With r²SCAN, we obtain for zinc replacing palladium (Zn_Pd) (site 1 of 2) in Pd2PtCo3 in P3m1, No. 156 (12.5% Zn doping) a lattice constant a of 2.659 Å, a lattice constant c of 12.83 Å, a mean distance from the doped site to its 12 nearest neighbours of 2.690 Å and a change in volume per atom of -0.666 %.
With r²SCAN, we obtain for In4Au4CuCo3 in P2/m, No. 10 a net magnetic moment of 0.37 μB per atom.
With PBEsol, we obtain for a neutral lithium vacancy (Vac_Li) (site 2 of 3) in VLi3OF5 in P1, No. 1 (30-atom simulation cell) a net spin moment of the cell of 2 μB and a largest spin moment on one atom of 0.541 μB.
Calculations on iron replacing copper (Fe_Cu) (site 1 of 2) in Cu3AsS4 in I-42m, No. 121 (1/12 substitution) with HSE06 yield a density of states within about 0.4 eV of the Fermi level of 0.139 states/eV per atom, a spin polarisation near the Fermi level of -6.52 %, a net spin moment of the cell of 3.728 μB and a largest spin moment on one atom of 3.440 μB.
With r2SCAN-L, we obtain for vanadium replacing titanium (site 2 of 3) in Al9Mo3Ti4 in P4/mmm, No. 123 (1/8 substitution) (remark: doubtful: it includes the strain energy of another functional's geometry) a substitution energy of 0.42 eV.
With r²SCAN, we obtain for CdTl2Se2 in Pbam, No. 55 a hole mass (harmonic mean over directions) of 0.949 m_e, a shear modulus (Hill average) of 5.29 GPa, a Young's modulus (Hill average) of 14.14 GPa, a Poisson's ratio (Hill average) of 0.338, a longitudinal speed of sound in a polycrystal of 1.715 km/s and a transverse speed of sound in a polycrystal of 0.849 km/s.
Calculations on PdAu2Zn6 in C2/m with r²SCAN yield a lattice constant a of 8.985 Å, a lattice constant b of 3.760 Å, a lattice constant c of 8.365 Å, a density of 11.21 g/cm³, a mean distance to the nearest neighbour of 2.660 Å and a β of the conventional cell of 110.6 °.
Calculations on InCuPd2 (100) in I4/mmm, No. 139 (t_film = 10.1 Å) with HSE06 (remark: doubtful) yield a work function of 4.39 eV.
With PBEsol, we obtain for a neutral Cd vacancy (next to 4 Se) in Cd2Zn3SSe4 in R3m (30-atom cell) (remark: doubtful) a net spin moment of the cell of 0.344 μB and a largest spin moment on one atom of 0.059 μB.
With HSE12, we obtain for LiCaSb in Pnma an onset of strong absorption (10 per μm) of 2.473 eV, a reflectance at 589 nm of 33.58 %, a refractive index at 589 nm of 3.755, an extinction coefficient at 589 nm of 0.068, a refractive index at 193 nm of 1.232 and an extinction coefficient at 193 nm of 2.279.
Calculations on cadmium replacing titanium (Cd_Ti) in lithium niobate-type TiMgO3 (1/8 substitution) with r²SCAN yield an onset of strong absorption (10 per μm) of 0.779 eV, a reflectance at 589 nm of 9.076 %, a refractive index at 589 nm of 1.830, an extinction coefficient at 589 nm of 0.204, a refractive index at 193 nm of 2.016 and an extinction coefficient at 193 nm of 0.709.
With PET-MAD-S 1.6 (machine-learned potential), we obtain for GaAu2Y3 in P4/mmm, No. 123 a bulk modulus of 73 GPa.
With r²SCAN, we obtain for a (100) film of PdAu4Ag3 (about 10 Å thick ({110} on the underlying tetragonal axes), with Cd for the outermost Ag) a work function of 4.56 eV.
With r2SCAN+rVV10, we obtain for copper replacing germanium (Cu_Ge) in GeSb4S7 in P-3m1, No. 164 (1/4 substitution) a lattice constant a of 3.865 Å, a lattice constant c of 21.50 Å, a mean distance from the doped site to its 6 nearest neighbours of 2.583 Å and a change in volume per atom of -1.214 %.
Calculations on a neutral F vacancy (5-fold site) in CsF2 in I4/mmm (30-atom cell) with LDA yield a calculated widest gap near the Fermi level of 0.591 eV and a calculated gap between filled and empty levels of 0.591 eV.
With r²SCAN, we obtain for Ni4ZrHf in F-43m, No. 216 a density of states within about 0.4 eV of the Fermi level of 0.812 states/eV per atom.
With BEEF-vdW, we obtain for iron replacing silicon (Fe_Si) (site 2 of 3) in HP2-SiS2 (1/12 substitution) (remark: doubtful: it includes the strain energy of another functional's geometry) a substitution energy of 2.23 eV.
With vdW-DF2, we obtain for a neutral tantalum-on-sodium antisite defect (Ta_Na) in TaSr3NaO6 in R-3c, No. 167 (44-atom supercell, elemental reference states) (remark: doubtful: it includes the strain energy of another functional's geometry) a formation energy of 4.05 eV.
With PBEsol, we obtain for HgCdCs4Te4 in I222, No. 23 (remark: doubtful) a hole mass (harmonic mean over directions) of 1.178 m_e.
With PBEsol, we obtain for the (010) surface of Cs2In2As2O in C2/m (10.8 Å film) an electron affinity of 3.06 eV.
With r²SCAN, we obtain for the (010) surface of CsPdBr3 in C2/m (16.1 Å film) an ionization potential of 6.41 eV.
Calculations on wurtzite-stannite MnCu2SiS4 with LDA yield a calculated widest gap near the Fermi level of 0.690 eV and a calculated gap between filled and empty levels of 0.690 eV.
Calculations on In3AlMo2Sc in Fmm2, No. 42 with MACE-MPA-0 (machine-learned potential) yield a transverse speed of sound in a polycrystal of 2.537 km/s and an elastic Debye temperature of 315.4 K.
Calculations on Rh6VZr in P4/mmm, No. 123 with optB88-vdW yield a density of states within about 0.4 eV of the Fermi level of 0.799 states/eV per atom.